DFT results

When Al(CH3CH(CH2)CH3)(Me-amd) adsorbed on Al-terminated NiAl(100) (Me-amd: N,N'-dimethylacetamidinate) is calculated with rev-vdW-DF2 (remark: this method missed its lab check), the energy of formation from Al(s), CH4(g), NH3(g) and H2(g) is 2.98 eV.
When cyclic CCCH2CHCCCHCH adsorbed on the Ir(100) surface is calculated with RPBE//rev-vdW-DF2 (remark: the same calculation in rev-vdW-DF2 missed its lab check), the ΔEf [CH4(g)/H2(g) reference] is 10.27 eV.
When AlCpCl adsorbed on Al/Cu-terminated θ-CuAl2(101) is calculated with RPBE//rev-vdW-DF2 (remark: the same calculation in rev-vdW-DF2 missed its lab check), the energy of formation from Al(s), CH4(g), HCl(g) and H2(g) is 5.08 eV.
When a Si vacancy near the interface of HfO2/SiO2 on Si(110) (2.7 Å into the Si from interface 4, the lower (110) face of Si against SiO2, at a site bonded to 4 Si, Fermi level at the VBM of Si, against Si) is calculated with HISS (remark: one site in one model; a nearby site is lower; a lower state of another sort isn't counted; not checked against measurements), the E_form(q = 0) is 3.63 eV.
We ran HISS on fluorine incorporated in place of oxygen in an amorphous In-Ga-O network (In-to-Ga ratio of 1 to 1) (averaged across sites, EF at the CBM, relative to half the F2 and half the O2 energies) (remark: a learned potential made the glass; not checked against measurements; some sites trap no further electrons) and found that its E_form, charge state +1 is -0.41 eV.
When C_i near the SiO2/4H-SiC(1-100) interface (1.2 Å into the amorphous SiO2 from interface 2, bonded to 1 C + 3 Si at charge +2, bonded to 4 Si at charge -2, Fermi level at the VBM of 4H-SiC, against graphite) is calculated with HISS (remark: one site in one model; includes a wider rearrangement of the stack; the defect moves or rebonds away from this site; not converged with the cell's size; not checked against measurements), the E_form(q = 0) is 2.69 eV.